First-principles data

1. amorphous In-Ga oxide (In:Ga = 1:5), Ga atom (bonded to 4 O; to 5 O without the defect; 2.26 Å from the defect) at an O vacancy holding two H (charge +2; as one H on metal and a hydroxyl; the missing O was bonded to 3 Ga; nearest metals Ga at 1.9 Å, Ga at 2.2 Å, Ga at 2.3 Å, In at 3.5 Å and Ga at 3.7 Å): DFT-r2SCAN (remark: such values missed their lab check; a learned potential made the glass; the sign means little, as η is near 1) nuclear quadrupole coupling constant C_Q of ⁷¹Ga 18.6 MHz, asymmetry ηQ of the quadrupole coupling tensor 0.98
2. amorphous Ga-Zn-O with Ga:Zn = 2:1, Ga atom (bonded to 4 O; 3.80 Å from the defect) at an O vacancy (charge 0; the missing O was bonded to 2 Ga and 1 Zn; nearest metals Zn at 1.6 Å, Ga at 1.7 Å, Ga at 2.4 Å, Ga at 3.1 Å and Ga at 3.2 Å): LAK on r²SCAN geometries (remark: such values missed their lab check; a learned potential made the glass) nuclear quadrupole coupling constant C_Q of ⁷¹Ga -7.3 MHz
3. amorphous Ga-Zn-O with Ga:Zn = 5:1, Ga atom (bonded to 5 O; 3.38 Å from the defect) at an O vacancy with one H 4.0 Å away (charge +1; as H on metal; the missing O was bonded to 3 Ga; the metals nearest to the vacant site are Ga at 1.7 Å, Ga at 2.1 Å, Ga at 2.4 Å, Ga at 3.0 Å and Ga at 3.4 Å): HSE06 on r²SCAN geometries (remark: such values missed their lab check; a learned potential made the glass; includes a lasting rearrangement of the glass) nuclear quadrupole coupling constant C_Q of ⁷¹Ga -14.2 MHz
4. amorphous In-Ga-Zn-O (In:Ga:Zn = 1:4:1), Ga atom (bonded to 4 O at 1.84 to 1.89 Å), defect-free, quenched sample 8: HSE06 on r²SCAN geometries (remark: such values missed their lab check; a learned potential made the glass) nuclear quadrupole coupling constant C_Q of ⁷¹Ga -18.3 MHz